DFT results

Task: estimate the r2SCAN + spin-orbit coupling result for TaNiP₂ [#62] (r2SCAN structure, axes b < a < c).
Answer: ballistic conductance per unit area across the (001) plane 0.216 ×10¹⁵ S/m², ballistic conductance per unit area across the (100) plane 0.307 ×10¹⁵ S/m², ballistic conductance per unit area across the (010) plane 0.287 ×10¹⁵ S/m², ballistic conductance per unit area across the (110) plane 0.296 ×10¹⁵ S/m², ballistic conductance per unit area across the (101) plane 0.303 ×10¹⁵ S/m² and ballistic conductance per unit area across the (011) plane 0.284 ×10¹⁵ S/m²

Q: What does rev-vdW-DF2 give for the dissociation of adsorbed CHCNCH into adsorbed CHNCC and H on the Al/Co-terminated CoAl(110) surface (remark: not checked against measurements)?
A: The reaction energy E_rxn, non-interacting separate adsorbates is 0.28 eV.

Task: estimate the PBEsol ΔSCF on r2SCAN+rVV10 geometries result for a Si atom (bonded to 3 H and N) of intact adsorbed trisilylamine on clean (111) surface of copper (coverage 1.14 per nm²) (remark: its lab check passed, but had no case like this).
Answer: BE(Si 2p3/2) relative to the Fermi edge with single-line experimental calibration 100.99 eV

Task: estimate the optB88-vdW//rev-vdW-DF2 result for the dissociation of adsorbed Al(C₂H₅)₂I into adsorbed Al(C₂H₅)₂ and I on the Al/Sc-terminated Al₃Sc(111) surface (remark: the same calculation in rev-vdW-DF2 missed its lab check; no saddle, as the path falls straight to the products).
Answer: E_max(proposed path) − E(gas-phase reactant) -1.98 eV

Task: estimate the RPBE//rev-vdW-DF2 result for the reaction of adsorbed MoBr with adsorbed H to give adsorbed Mo and adsorbed HBr on the Si-terminated (110) surface of Mo₃Si (remark: only an estimate, as no saddle converged; the top lies below the separated reactants or products).
Answer: activation energy Ea (reference: reactants adsorbed separately) 1.79 eV

Q: What does r2SCAN + T-matrix and Boltzmann transport give for a Nb substitutional in diamond (carbon) (charge -1, 2 unpaired electrons, no free-carrier scattering) (remark: this method missed its lab check on dopants that give free carriers; leaves out scattering by the defect's spin or reorientation)?
A: The κ_lat(300 K) at a defect concentration of 1×10¹⁷ cm⁻³ is 2320 W/m-K, the κL at 300 K with 1 × 10¹⁸ defects/cm³ is 2150 W/m-K, the phononic thermal conductivity at 300 K with 1 × 10¹⁹ defects per cubic centimetre is 1450 W/m-K and the lattice thermal conductivity (LTC) with 1 × 10^20 defects/cm^3 at T = 300 K is 460 W/m-K.

Task: estimate the r2SCAN+rVV10 result for Mo(CO)6 adsorbed on a full inhibitor layer of acetylacetone (enol) (bound by Hacac → C5H7O2* + ½ H2; 2.7 per nm²) on bare W(110) (1.48 nm² cell) (remark: not checked against measurements).
Answer: adsorption energy for molecular (undissociated) adsorption, negative if favorable -0.43 eV

Q: What does HSE06 on r2SCAN+rVV10 geometries give for w-GaN:Lu with Lu at 41.7% of cation sites (stress-free, one quasi-random Ga28Lu20N48 cell) (remark: this method missed its lab check)?
A: The calculated band gap Eg (counting any defect levels) is 3.2 eV.

Q: What does HSE06 give for a C vacancy with N in place of Si beside it near the interface of SiO2 on the polar faces of 4H-SiC (3.8 Å into the 4H-SiC from interface 1, the Si face, (0001), of 4H-SiC against SiO2) (remark: one site in one model; the defect moves or rebonds away from this site; this method missed its lab check)?
A: The isotropic C1̄3 hyperfine coupling of the atom with the most spin at charge state -2 is 117.0 MHz.

Task: estimate the RPBE result for the vacancy–Pd complex (Va(Ti)–Pd(Ti)) in C54-titanium disilicide (in the lowest form on its migration path) (remark: a rival form or path lies close; not checked against measurements).
Answer: defect relaxation volume -4.6 Å3

Q: What does r2SCAN with semicore states give for an O atom (bonded to 2 In and 1 Ga at 1.83 to 2.15 Å) in amorphous In-Ga-Zn oxide (In:Ga:Zn = 4:1:1) (defect-free, quenched sample 4) (remark: such values missed their lab check; a learned potential made the glass)?
A: The ¹⁷O quadrupole coupling C_Q (eQV_zz/h) is 4.88 MHz.

Task: estimate the r2SCAN with semicore states result for an O atom (bonded to 2 In and 1 Ga at 1.92 to 2.14 Å) in reduced-density amorphous InGaZnO₄ (ρ = 5.53 g cm⁻³) (defect-free, quenched sample 4) (remark: such values missed their lab check; a learned potential made the glass).
Answer: ¹⁷O quadrupole coupling C_Q (eQV_zz/h) 4.77 MHz